formula & symmetry & system & theory & remark & result & measured \\
\hline
Pt$_{3}$Ni$_{5}$Si$_{4}$ & P3m1, #156 & - & GGA-PBEsol & - & near-Fermi-level density of states (DOS, window half-width ≈ 0.4 eV) 0.420 states/eV per atom & - \\
TaW2N3 & P-6m2 & -1% uniaxial strain along [0001] & r²SCAN & - & near-Fermi-level density of states (DOS, window half-width ≈ 0.4 eV) 0.369 states/eV per atom & - \\
InB$_{6}$Sb$_{7}$ & R3m, #160 & - & SCAN & - & near-Fermi-level density of states (DOS, window half-width ≈ 0.4 eV) 0.184 states/eV per atom & - \\
BaSr$_{2}$Nb$_{3}$O$_{9}$ & P$\bar{3}$m1, #164 & - & GGA-PBEsol & - & near-Fermi-level density of states (DOS, window half-width ≈ 0.4 eV) 0.238 states/eV per atom & - \\
NbMo$_{3}$S$_{7}$Se & Pm, #6 & biaxial ε$_{∥}$ = -1.5%, (001) plane & GFN1-xTB (tight binding) & doubtful: it relaxed to a cell whose proportions differ from the given one's by over 8% & near-Fermi-level density of states (DOS, window half-width ≈ 0.4 eV) 0.382 states/eV per atom; strain energy E$_{s}$ 3.952 meV per atom; average in-plane normal stress (+ tensile, − compressive) -2.686 GPa & - \\
ordered PtSe$_{1.75}$Te$_{0.25}$ & Cm, #8 & biaxial ε$_{∥}$ = -1.6%, (001) plane & r²SCAN+D3(BJ) & - & near-Fermi-level density of states (DOS, window half-width ≈ 0.4 eV) 0.257 states/eV per atom; strain energy E$_{s}$ 3.690 meV per atom; average in-plane normal stress (+ tensile, − compressive) -1.677 GPa & - \\
ordered NbS$_{1.25}$Se$_{0.75}$ & P3m1, #156 & - & r²SCAN+D3(BJ) & doubtful & near-Fermi-level density of states (DOS, window half-width ≈ 0.4 eV) 0.673 states/eV per atom & - \\
VSnSe$_{4}$ & P$\bar{3}$m1, #164 & alternating spin-up and spin-down (0001) planes & PBE+D3(BJ) & - & near-Fermi-level density of states (DOS, window half-width ≈ 0.4 eV) 0.501 states/eV per atom; maximum spin magnetic moment on a single atom 1.342 Bohr magnetons; energy relative to the solution obtained from ferromagnetic initial spins 1.57 meV per V atom & - \\
Mo₂TiWTe₈ & No. 8 & ε_biax = +1% in the (100) plane & DFT-LDA & - & near-Fermi-level density of states (DOS, window half-width ≈ 0.4 eV) 0.422 states/eV per atom & - \\
GaB$_{5}$N$_{5}$P & P3m1, #156 & - & rev-vdW-DF2 & - & near-Fermi-level density of states (DOS, window half-width ≈ 0.4 eV) 0.135 states/eV per atom & - \\
Ti$_{2}$NbN$_{3}$ & Pmmm, #47 & sheared by +2.25% between the [001] and [010] axes & GGA-PBEsol & - & near-Fermi-level density of states (DOS, window half-width ≈ 0.4 eV) 0.425 states/eV per atom; strain energy E$_{s}$ 2.245 meV per atom; shear stress τ 3.228 GPa & - \\
LiCdC$_{12}$ & P6/mmm, #191 & - & GGA-PBE & - & near-Fermi-level density of states (DOS, window half-width ≈ 0.4 eV) 0.134 states/eV per atom & - \\
VTiGe$_{2}$ & Pmmn, #59 & in the unit cell of HfTiGe$_{2}$ & revPBE & - & near-Fermi-level density of states (DOS, window half-width ≈ 0.4 eV) 0.778 states/eV per atom; spin polarization near the Fermi level 10.56 %; maximum spin magnetic moment on a single atom 1.065 Bohr magnetons & - \\
ZrTaN$_{2}$ & P$\bar{6}$, #174 & - & DFT-LDA & doubtful & near-Fermi-level density of states (DOS, window half-width ≈ 0.4 eV) 0.411 states/eV per atom & - \\
SnGeSi$_{5}$C$_{5}$ & Cm, #8 & biaxial ε$_{∥}$ = +1%, (001) plane & GGA-PBEsol & - & near-Fermi-level density of states (DOS, window half-width ≈ 0.4 eV) 0.158 states/eV per atom; strain energy E$_{s}$ 1.937 meV per atom; average in-plane normal stress (+ tensile, − compressive) 1.802 GPa & - \\
TaCrN2 & P-6 & - & GGA-PBE & - & near-Fermi-level density of states (DOS, window half-width ≈ 0.4 eV) 0.452 states/eV per atom; spin polarization near the Fermi level 65.41 %; maximum spin magnetic moment on a single atom 1.706 Bohr magnetons & - \\
Na$_{9}$Sn$_{4}$ & Cmcm, #63 & biaxial ε$_{∥}$ = +2%, (001) plane & r²SCAN & - & near-Fermi-level density of states (DOS, window half-width ≈ 0.4 eV) 0.287 states/eV per atom; strain energy E$_{s}$ 3.931 meV per atom; average in-plane normal stress (+ tensile, − compressive) 1.079 GPa & - \\
CdMnSe$_{2}$ & R$\bar{3}$m, #166 & biaxial ε$_{∥}$ = -2.4%, (0001) plane & GGA-PBEsol & - & near-Fermi-level density of states (DOS, window half-width ≈ 0.4 eV) 0.280 states/eV per atom; maximum spin magnetic moment on a single atom 4.109 Bohr magnetons; strain energy E$_{s}$ 7.173 meV per atom; average in-plane normal stress (+ tensile, − compressive) -2.284 GPa & - \\
AlB5N5P & P3m1 & - & PBE+D3(BJ) & - & near-Fermi-level density of states (DOS, window half-width ≈ 0.4 eV) 0.166 states/eV per atom & - \\
Hf$_{2}$Zr$_{3}$TaN$_{6}$ & P3m1, #156 & biaxial ε$_{∥}$ = -4.5%, (0001) plane & AM05 & - & near-Fermi-level density of states (DOS, window half-width ≈ 0.4 eV) 0.313 states/eV per atom; strain energy E$_{s}$ 94.42 meV per atom; average in-plane normal stress (+ tensile, − compressive) -31.37 GPa & - \\
Li$_{6}$CdIn$_{5}$ & P3m1, #156 & biaxial ε$_{∥}$ = -0.8%, (0001) plane & GGA-PBEsol & doubtful & near-Fermi-level density of states (DOS, window half-width ≈ 0.4 eV) 0.142 states/eV per atom & - \\
trimolybdenum phosphide (Mo$_{3}$P) & I$\bar{4}$2m, #121 & +0.8% [100] uniaxial strain & GGA-PBE & - & near-Fermi-level density of states (DOS, window half-width ≈ 0.4 eV) 0.682 states/eV per atom & - \\
L11 PtCo & - & - & vdW-DF-cx & not the ground state & near-Fermi-level density of states (DOS, window half-width ≈ 0.4 eV) 1.534 states/eV per atom; maximum spin magnetic moment on a single atom 1.718 Bohr magnetons & PtCo (CuAuI type, P4/mmm): ordered moment 1.6 μB (for Co, atomically ordered) \\
wolfram (W) & I4/mmm, #139 & - & PBE+rVV10L & - & near-Fermi-level density of states (DOS, window half-width ≈ 0.4 eV) 0.727 states/eV per atom; maximum phonon frequency at Γ (simulation cell) 223.8 cm-1 & - \\
vanadium(IV) sulfide (VS$_{2}$) & Pbcn, #60 & - & AM05 & - & near-Fermi-level density of states (DOS, window half-width ≈ 0.4 eV) 0.632 states/eV per atom & - \\
ReMoSe$_{4}$ & P2$_{1}$/m, #11 & - & PBE+D3(BJ) & - & near-Fermi-level density of states (DOS, window half-width ≈ 0.4 eV) 0.337 states/eV per atom & - \\
HfNb3O8 & Immm & at 3 GPa & r²SCAN & - & near-Fermi-level density of states (DOS, window half-width ≈ 0.4 eV) 0.424 states/eV per atom & - \\
Fe$_{3}$Co$_{4}$PtPd$_{4}$ & Pmm2, #25 & in the unit cell of Fe$_{3}$Co$_{4}$PtNi$_{4}$ & DFT-LDA & - & near-Fermi-level density of states (DOS, window half-width ≈ 0.4 eV) 1.119 states/eV per atom; spin polarization near the Fermi level 0.14 %; maximum spin magnetic moment on a single atom 2.571 Bohr magnetons & - \\
ordered Hf$_{0.25}$Zr$_{0.75}$Se$_{2}$ & R$\bar{3}$m, #166 & sheared by +3.6% between the [0001] and [1$\bar{1}$00] axes & r²SCAN & - & near-Fermi-level density of states (DOS, window half-width ≈ 0.4 eV) 0.311 states/eV per atom; strain energy E$_{s}$ 2.985 meV per atom; shear stress τ 1.182 GPa & - \\
Sn2WMoSe8 & Imm2 & -2.4% uniaxial strain along [001] & SCAN & - & near-Fermi-level density of states (DOS, window half-width ≈ 0.4 eV) 0.214 states/eV per atom & - \\
WCu$_{5}$ & P6$_{3}$22, #182 & - & DFT-LDA & doubtful: the average over energy may be far from the value at the Fermi level itself, and can even change the other way & near-Fermi-level density of states (DOS, window half-width ≈ 0.4 eV) 0.666 states/eV per atom & - \\
ZrNbO$_{4}$ & C2/m, #12 & - & DFT-LDA & - & near-Fermi-level density of states (DOS, window half-width ≈ 0.4 eV) 0.141 states/eV per atom & - \\